Simulation summary

According to VASP (r2SCAN), GaP with 1×10¹³ cm⁻³ Mg at +0.5% strain has a binding energy of 45.5 meV, a rms radius of 2.47 nm and a freeze-out temperature of 51.7 K.